Calculated properties

HSE06 (partly with r2SCAN force constants) + T-matrix and Boltzmann transport run on diamond cubic Si [Fd3̄m, No. 227], Ti_Si center, electrically neutral, 1x10^20 defects/cc (remark: the same calculation in r2SCAN missed its lab check; from a small supercell, whose images affect the defect strongly) finished: mean phonon-defect scattering rate from the mass change alone (1 THz) = 0.013 ns⁻¹, mean phonon-defect scattering rate from the mass change alone (1.5 THz) = 0.075 ns⁻¹, mean phonon-defect scattering rate from the mass change alone (2 THz) = 0.29 ns⁻¹, mean phonon-defect scattering rate from the mass change alone (3 THz) = 3.2 ns⁻¹, mean phonon-defect scattering rate from the mass change alone (4 THz) = 21 ns⁻¹, mean phonon-defect scattering rate from the mass change alone (6 THz) = 15 ns⁻¹
HSE06//r2SCAN+rVV10 run on rearranged form of fluorinated rutile TiO2(110), with terminal F and bridging F, after replacing 5.2 O per nm² by 2 F each, 1.15 nm² surface cell (remark: a rebuilt layer, which a real surface needn't reach; sensitive to the slab's thickness) finished: highest occupied level of the slab's upper half (relative to vacuum) = -10.47 eV, lowest unoccupied level of the slab's upper half (relative to vacuum) = -5.91 eV
r2SCAN+rVV10 run on atomic S adsorbed on bare Cu(111), coverage 1.14 per nm² finished: deformation energy of the surface = 0.11 eV, interaction energy of the deformed adsorbate and surface = -4.84 eV, nonlocal dispersion term of the adsorption energy = -0.18 eV, zero-point energy change on adsorption = 0.04 eV, highest harmonic wavenumber of the adsorbate = 376 cm-1
HSE06 on r2SCAN geometries run on amorphous InGaZnO_x (In/Ga/Zn molar ratio 3/1/2), Ga atom (bonded to 4 O; 2.88 Å from the defect) at interstitial H (charge +1; as a hydroxyl; nearest metals Zn at 2.4 Å, In at 2.5 Å, Ga at 2.6 Å, Ga at 2.9 Å and In at 2.9 Å) (remark: such values missed their lab check; a learned potential made the glass; includes a lasting rearrangement of the glass) finished: quadrupole coupling C_Q of ⁷¹Ga = -14.3 MHz